DFT results

## CaSrF$_4$ (I4$_1$/amd)
diffusion Monte Carlo on cohesion (with LDA's fixed nodes, against r2SCAN) results
correction by diffusion Monte Carlo to the cohesive energy: -0.08 eV per atom

## PdNi$_3$Si$_4$ (P2$_1$/m)
r²SCAN results
volume: 12.7 Å³ per atom

## Hg$_4$Ni (Im-3m)
PBEsol+DMFT at 600 K with a fixed double counting, paramagnetic results
paramagnet's gap by DMFT: 0.0 eV
mass enhancement by DMFT: 1.14
electronic heat capacity coefficient γ by DMFT, per formula unit: 3.6 mJ/(mol K²)
largest instantaneous local moment along one axis by DMFT: 0.93 μB
paramagnet's largest lasting local moment along one axis by DMFT: 0.00 μB

## TiFeBiSrO$_6$ (Pc), transition: Néel
r2SCAN+U fit to orders, Monte Carlo results
Néel temperature by the fit to orders: 315 K